Calculated properties

formula, functional, remark, result
trigonal Sb₂Te (0001)/antiperovskite Sr₃BiN (110) stack, r²SCAN+rVV10, this method failed a lab check: work of separation, ideal work of separation 0.602 J/m2
Cm B4C(010) on Fm-3m PoO2(111), r²SCAN+rVV10 with HSE06 band edges, -, valence-band edge of the film above that of the substrate 0.916 eV; conduction-band edge of the film above that of the substrate 2.53 eV
monolayer MoO₃ stacked on monolayer SnS₂, HSE06 with r²SCAN's spin-orbit shift, -, theoretical energy gap of the bottom layer 2.46 eV; theoretical energy gap of the top layer 3.04 eV
L10 NbIr (100)/orthorhombic CaTi₂O₄ (001) stack, r²SCAN+rVV10, -, ideal work of separation 2.51 J/m2; minimum interfacial distance 2.07 angstrom; contact potential V_c 1.08 eV
"bcc Cr (110)/orthorhombic BaAg₂ (121) stack, fit 4", r²SCAN+rVV10, -, ideal work of separation 2.05 J/m2; minimum interfacial distance 2.62 angstrom; contact potential V_c 2.15 eV
Ge/Si0.34375Ge0.65625 on Si(110), HSE06 + spin-orbit coupling, -, conduction-band edge of the second layer above that of the first layer -0.0132 eV; valence-band edge of the first layer above that of the second layer 0.381 eV; theoretical energy gap of the first layer 0.173 eV; theoretical energy gap of the second layer 0.541 eV
SiO₂ (100) [I-42d]/orthorhombic Sr₂Nb₂O₇ (010), r²SCAN+rVV10 with HSE06 band edges, -, valence-band edge of the film above that of the substrate -0.828 eV; conduction-band edge of the film above that of the substrate 2.95 eV
Fd-3m LaMg2(111) on P63/mmc WSe2(0001), r²SCAN+rVV10, this method failed a lab check: work of separation, ideal work of separation 0.810 J/m2
orthorhombic AuSn₄ (010) on cubic SiC₂N₄ (100), r²SCAN+rVV10 with HSE06 band edges, this method failed a lab check: a barrier's change between two metals on one substrate, barrier height Φ_Bn 3.49 eV; barrier height Φ_Bp 2.07 eV
Fm-3m Al(100) on Pnma GaO2H(100), r²SCAN+rVV10 with HSE06 band edges, this method failed a lab check: a barrier's change between two metals on one substrate, barrier height Φ_Bn 0.722 eV; barrier height Φ_Bp 4.80 eV
hexagonal Ru₂B₃ (10-11)/fcc Cu (100) stack, r²SCAN+rVV10, -, ideal work of separation 3.78 J/m2; minimum interfacial distance 2.02 angstrom; contact potential V_c 0.610 eV
MgBr2 on HfS3, r²SCAN+rVV10 with HSE06 band edges, this method failed a lab check: barrier for holes, valence-band edge of the bottom layer above that of the top layer 1.49 eV